crystal & case & theory & remark & total electron-impact ionization cross section at 50 eV [Å²] & total electron-impact ionization cross section at 70 eV [Å²] & total electron-impact ionization cross section at 100 eV [Å²] & total electron-impact ionization cross section at 200 eV [Å²] & total electron-impact ionization cross section at 500 eV [Å²] & total electron-impact ionization cross section at 1000 eV [Å²] \\
\hline
gaseous Sn(NEtMe) & name: (ethylmethylamido)tin & binary-encounter-Bethe (BEB) theory on Hartree-Fock orbitals with an ωB97M-V threshold & not checked against measurements & 14.7 & 15.0 & 14.2 & 10.9 & 6.23 & 3.74 \\
gaseous Zn(NHMe) & name: (methylamido)zinc & binary-encounter-Bethe (BEB) theory on Hartree-Fock orbitals with an ωB97M-V threshold & not checked against measurements; its ionization threshold is unsure & 8.04 & 8.49 & 8.32 & 6.86 & 4.30 & 2.73 \\